First-principles data

r2SCAN+rVV10 predicts that N₂O on a Si₀.₅Ge₀.₅(100) slab with Si-bound OH and Ge-bound H on each dimer, on alternating sides of the row (not dissociated, surface concentration 0.82E14 cm-2) (remark: one random arrangement of the alloy; at best metastable, as a reacted form is lower in r2SCAN+rVV10) has a deformation energy of the surface of 0.03 eV, a distortion energy of the adsorbate, E_dist,ads of 0.00 eV, an adsorbate-surface interaction energy relative to the deformed fragments of -0.32 eV, an adsorption energy contribution from nonlocal vdW correlation of -0.13 eV, a ΔE_ZPE on adsorption of 0.02 eV and a harmonic wavenumber of the highest-frequency adsorbate mode of 2353 cm^-1.

HSE06 hybrid DFT predicts that a Bi substitutional (Bi_{C}) in C (space group Fd3̄m, No. 227) (remark: a charge may not be stable; this method missed its lab check) has a lowest stable charge state of -1 e.

CCSD(T)//ωB97X-D3(BJ) predicts that the polar dissociation of an isolated CHF₂OCH₃ molecule to CHF₂OCH₂⁺ and H⁻ by electron impact (parent molecule: difluoromethyl methyl ether) (remark: not checked against measurements) has a thermochemical threshold Eth(0 K) of 11.26 eV.

r2SCAN+rVV10 gives a 3-layer stack of InSe in AbbA BccB AbbA stacking (site order bottom to top, uppercase = anion, E_ext = D/ε0 along +z (up), fixed ions, ΔV = V_vac(top) − V_vac(bottom), bare E_ext drop excluded) (remark: not checked against measurements) a dipole potential step at E_ext = 2 V/nm of 4324.5 mV.

r2SCAN+rVV10//rev-vdW-DF2 gives the reaction cyclo[C(CH2CH3)(Si)CHCHCHCH]* → (EtCp)* + Si* on Si-terminated NiSi2(111) (remark: not checked against measurements) a ΔE_rxn (species adsorbed separately) of -0.18 eV.

r2SCAN+rVV10 gives an adsorbed Cu monomer at a type-B step (triangular microfacet) on Rh(111) (remark: this method missed its lab check on metal adatoms; the slab's magnetism may be an artefact) an Ead at the lower side of the step edge (isolated-atom reference, negative = stable) of -4.146 eV.

optB88-vdW//r2SCAN+rVV10 gives the reaction O-H* + Ru(tmm)(CO)3 → O-Ru(CO)3(tmm·H)* (Ru(tmm)(CO)3 = tricarbonyl(trimethylenemethane)ruthenium) at a full inhibitor layer of (tert-butyl)(dimethylamino)dimethylsilane (bound by SiMe2(tBu)(NMe2) + H* → SiC6H15* + C2H7N; 2.1 per nm²), less one molecule per cell, on amorphous SiO₂ with 4.1 OH per 100 Å² of surface (1.45 nm² surface unit cell) (remark: not checked against measurements; from a constrained structure, not a true saddle; one patch of a glass that a learned potential made; the slab has a lower form) an energy of the transition state with respect to the separated reactants of 0.31 eV, a ΔE‡ (from the adsorbed state) of 1.20 eV and a transition-state energy difference between the inhibited and uninhibited surfaces (inhibited − uninhibited, each at its best site) of 0.41 eV.

optB88-vdW//rev-vdW-DF2 predicts that CH₃NCHC* dissociation to CH₂NCHC* + H* on the CoSi(100) surface exposing both Co and Si (remark: the same calculation in rev-vdW-DF2 missed its lab check) has an activation energy (Ea) relative to the adsorbed reactant state of 1.45 eV.

r2SCAN meta-GGA predicts that an In atom (bonded to 5 O; 3.62 Å from the defect) at an O vacancy (charge +2; the missing O was bonded to 4 In; nearest metals In at 2.1 Å, In at 2.2 Å, In at 2.4 Å, In at 2.8 Å and In at 3.6 Å) in amorphous In-Zn oxide (In:Zn = 5:1) (remark: such values missed their lab check, which had only other elements; a learned potential made the glass) has a ¹¹⁵In NQCC (C_Q) of 169 MHz and an electric field gradient asymmetry parameter of 0.41.

r2SCAN+rVV10//rev-vdW-DF2 gives the reaction MoCl5* + B* → MoCl4* + BCl* on Mo(110) precovered with 23.2 B per nm² (1.12 nm² cell) (remark: this method puts whole depositions too far uphill; an adsorbed state may be short-lived) a ΔE_rxn (species adsorbed separately) of -2.82 eV.

r2SCAN+rVV10//rev-vdW-DF2 predicts that the Langmuir-Hinshelwood step hfac* + H₂O* → Hhfac* + OH* on Cu(111) (Hhfac: hexafluoroacetylacetone (enol), hfac: hexafluoroacetylacetonate) (remark: the same calculation in rev-vdW-DF2 missed its lab check; a lower minimum lies just before the saddle) has an energy barrier measured from the isolated adsorbed reactants of 0.30 eV.

r2SCAN with spin–orbit coupling gives Hg₁₁K₃ (space group Immm, No. 71) (structure optimized with r2SCAN, axes chosen so that c > b > a) a specific Sharvin conductance, (001) plane of 0.215 ×10¹⁵ S/m², a specific Sharvin conductance, (100) plane of 0.255 ×10¹⁵ S/m², a specific Sharvin conductance, (010) plane of 0.207 ×10¹⁵ S/m², a specific Sharvin conductance, (110) plane of 0.248 ×10¹⁵ S/m², a specific Sharvin conductance, (101) plane of 0.256 ×10¹⁵ S/m² and a specific Sharvin conductance, (011) plane of 0.220 ×10¹⁵ S/m².

PBE0-D3(BJ) gives the gas-phase reaction Hf(NHtBu)(NMe2)3 → Hf(NH2)(NMe2)3 + Me2C=CH2 (remark: not checked against measurements) a ΔrH(298 K) of 75.3 kJ/mol and an entropy change of the reaction at 298 K and 1 bar of 202 J/(mol K).

r2SCAN (VASP) predicts that Bi_As at the ISF on the (111) plane in GaAs (space group F4̄3m, No. 216) (charge state 0) has a relaxation volume far from the fault of 15.2 Å³.

ωB97M-V//ωB97X-D3(BJ) gives gas-phase negative ion formation via e⁻ + CuHF → CuF⁻ + H (remark: not checked against measurements) a thermochemical threshold Eth(0 K) of 0.70 eV.

optB88-vdW//rev-vdW-DF2 predicts that the reaction IrO(MeCp)* → IrO* + (MeCp)* on Ir(211) (remark: the same calculation in rev-vdW-DF2 missed its lab check) has an activation energy (Ea) relative to the adsorbed reactant state of 0.30 eV.

r2SCAN meta-GGA predicts that H interstitial in amorphous In-Zn-O (In:Zn = 2:1) (mean over samples, EF = E_CBM, vs. ½H₂) (remark: a learned potential made the glass; the activation energy is too high, to judge by measurements) has a sum of the lowest formation energy and the long-range migration barrier, charge +1 of -0.35 eV.

LC-ωPBE-D3(BJ)/SMD//B3LYP-D4 predicts that Ge–O bond cleavage in GeCl₂(OH)-OGeH₃ (a cluster model of GeO₂) by H₂O₂ in aqueous solution with the reagent's O–O bond left intact (explicit solvation by 3 further H2O, 1 mol dm⁻³ etchant, by an associative mechanism) (remark: this method missed its lab check; the change with temperature is unreliable) has a log10 of the Eyring rate constant per bond (s⁻¹) at 80 °C and 1 M etchant of 2.0.

r2SCAN+rVV10 gives AlCl₃ on Si(100)-(2×1) with each dimer atom capped by a single Cl (not dissociated, surface concentration 0.85E14 cm-2) (remark: not checked against measurements) an E(adsorbate/surface) − E(surface) − ½E(Al₂Cl₆) of 0.24 eV.

transition-state theory on r2SCAN+rVV10 gives the reaction O-H* + Hf(NEtMe)4 → O-Hf(NEtMe)3* + HNEtMe (Hf(NEtMe)4 = tetrakis(ethylmethylamido)hafnium) on amorphous MoO3 with 4.1 OH per nm² (a model of molybdenum's native oxide) (1.46 nm² cell, gas at 10 Pa) (remark: not checked against measurements; an upper limit; one patch of a glass that a learned potential made) an Ea,des of the gaseous product at 250 °C (Arrhenius) of 0.63 eV, a log10 of the pre-exponential of the product desorption step in s⁻¹ at 250 °C of 18.4 and a log10 of the desorption rate constant of the gaseous product in s⁻¹ at 250 °C of 12.4.

r2SCAN meta-GGA gives 3C-SiC:Al (F-43m, [Al] = 1.5×10²¹ cm⁻³, 3.12% of Si sites) (periodic neutral impurities, r2SCAN lattice of the undoped host, spin-orbit coupling neglected) (remark: not checked against measurements) a number of free holes per dopant atom of 1.

DFT (PBEsol) predicts that the band of the bend of GeH bonded to three Ge (18 modes per cell) on (111) face of germanium with one hydrogen atom chemisorbed on each outermost atom (1.2 nm² supercell) (remark: not checked against measurements) has an IR band intensity per simulation cell (electric field along the surface normal) of 0.0 km/mol.

r2SCAN with spin–orbit coupling + Boltzmann transport with a constant mean free path gives Cu₂TlTe₂ (space group I4/mmm, No. 139) (r2SCAN lattice parameters and atomic positions) (remark: the same calculation in r2SCAN missed its lab check; the mean Hall coefficient's sign depends on the scattering that is assumed; so anisotropic that a polycrystal's value can lie far from the mean) a normal Hall coefficient at 295 K (low field along a, negative for n-type conduction) of 0.272 ×10⁻¹⁰ m³/C, an ordinary part of the weak-field Hall coefficient at 295 K for H//c (RH < 0 if electron-like) of 5.38 ×10⁻¹⁰ m³/C and a direction-averaged ordinary low-field Hall coefficient RH at 295 K (negative for electrons) of 1.97 ×10⁻¹⁰ m³/C.

r2SCAN+rVV10//rev-vdW-DF2 gives RuI₂ adsorbed on CsCl-type RuSi(110) with Ru/Si termination (remark: the same calculation in rev-vdW-DF2 missed its lab check) a formation energy E_f with respect to solid ruthenium and gaseous HI and H₂ of -2.50 eV.

PBEsol on r2SCAN+rVV10 geometries predicts that a short-circuited Mo(110)/Hf₀.₅Zr₀.₅O₂(001)/Mo(110) capacitor with a polar Pca2_1 film (8 cation planes thick, ordered alloy, bcc Mo strained to fit the film, abrupt single-domain model, polarization counted from cubic fluorite, with 1/2 H added for each outermost cation at its top interface, at the bottom electrode) (remark: the same calculation in r2SCAN+rVV10 missed its lab check; includes any change in the interface's bonding) has a Φn(P away from electrode) − Φn(P toward electrode) of 0.28 eV.

r2SCAN meta-GGA gives antipolar orthorhombic (Pbca) ZrO2 with Lu on 3.12% of the cation sites and Ta on 3.12% of the cation sites (stress-free, one quasi-random Zr30LuTaO64 cell) (remark: not checked against measurements) a shortest axis of the pseudocubic unit cell of 5.045 Å, an intermediate edge length of the pseudocubic cell of 5.098 Å and a longest pseudocubic lattice constant of 5.268 Å.

r2SCAN meta-GGA gives the C-vacancy pair (C_{N}–V_{N}) in beta-Si₃N₄ (space group P6₃/m, No. 176) (charge +2, C1 but nearly Cs symmetry, atom: the defect's C, with 3 Si as neighbours) (remark: the structure may be metastable in r2SCAN) an on-site force constant along the stiffest axis (all other atoms fixed) of 51.5 eV/Å², a middle eigenvalue of the on-site force-constant matrix with all other atoms held fixed of 37.9 eV/Å² and a lowest eigenvalue of the single-atom Hessian (all other atoms frozen) of 7.88 eV/Å².

ωB97M-V//ωB97X-D3(BJ) gives gaseous SiF3(NEt2) (name: (diethylamino)trifluorosilane) (remark: not checked against measurements) a vertical ionization potential of 9.24 eV and an adiabatic ionization energy (AIE) of 8.67 eV.

CCSD(T)//ωB97X-D3(BJ) predicts that the gas-phase ion-pair formation e⁻ + AlBr3(NHMe2) → AlBr3⁻ + HNMe2⁺ + e⁻ (remark: not checked against measurements) has a thermochemical threshold Eth(0 K) of 8.64 eV.

B3LYP-D4/C-PCM predicts that the second transition state in the aqueous cleavage of the Si-Si bond of Si(SiH3)(PH2)(OH)-SiH3 (a cluster model of silicon with phosphorus) by F⁻ (3 further explicit waters, etchant at 1 mol/L, associative path; at this point: Si-Si breaks) has a Si–Si_LG distance (LG: leaving group) of 3.562 Å and an absolute value of the imaginary frequency of 69 cm^-1.

LAK on r2SCAN geometries predicts that B-doped ZnO (P63mc, 6.25% of Zn sites substituted, 2.6×10²¹ cm⁻³) (periodic neutral impurities, r2SCAN lattice of the undoped host, spin-orbit coupling neglected) (remark: not checked against measurements) has a shift of the lowest VBM sublevel (doped − undoped) of -0.609 eV, a share of the valence-band-edge spectral weight in the lowest split level of 7 %, a doping shift ΔEv of the second-lowest-energy component of the split VB edge of -0.065 eV and a spectral weight of the second-lowest sublevel of the split valence band edge of 70 %.

ωB97M-V//ωB97X-D3(BJ) gives the gas-phase dissociation TeH(OSiMe3)⁺ → Te(OSiMe3)⁺ + H (remark: not checked against measurements) a 0 K dissociation energy of 2.49 eV.